DFT results

1. Mo3WSe8 in Pmm2, +0.75% biaxial strain in the (010) plane: PBE0 calculated E_g (direct) 2.327 eV